DFT results

When F₉K₂Mn₃Rb in P6₃/mmc is calculated with PBE+U, the net spin moment is 0.00 μB per atom.
We ran r2SCAN meta-GGA on FeMnPt₆ in Fm3̄m (remark: not the ground state) and found that its net spin moment is 1.16 μB per atom.
When Hf₃S₂Se₈V₂ in P3m1 (+2.4% strain along the [11̄00] axis, no transverse cell relaxation) is calculated with PBE+D3(BJ), the net spin moment is 0.14 μB per atom.
We ran AM05 on CrSb₂Ti in P3̄m1 and found that its net spin moment is 0.51 μB per atom.
We ran LDA+U on BiFeO₃ in R3c (AFM, alternating (0001) planes) and found that its net spin moment is 0.00 μB per atom. As measured, BiFeO3 (perovskite) has a saturation moment per atom of 0.01 μB (in a saturating field, 5 K, weak ferromagnetism of canted antiferromagnet, epitaxial film, SQUID magnetometry).
We ran DFT-LDA on HfVS4 in P-6m2 (spins ferromagnetic) and found that its net spin moment is 0.10 μB per atom.
We ran DFT-LDA on CoRh in P3m1 and found that its net spin moment is 0.95 μB per atom.
When EuGeP2 in P3m1 is calculated with GGA-PBEsol, the net spin moment is 1.70 μB per atom.